Computed values

ωB97M-V/SMD//B3LYP-D4 with no outer waters run on [Sc(C10H12N2O8)(H2O)]⁻ anion in water, distorted pentagonal bipyramidal, singlet, ligand bound by 2 amine N and 4 carboxyl O; ligand, in any protonation state: ethylenediaminetetraacetate finished: lowest Sc–O(carboxyl) Wiberg bond index = 0.42, WBI_max for Sc–O(carboxyl) = 0.45, minimum Sc–N(amine) Wiberg bond order = 0.26, highest Wiberg index of the Sc–N(amine) bonds to the ligand = 0.27, Sc–OH₂ bond order (Wiberg) = 0.34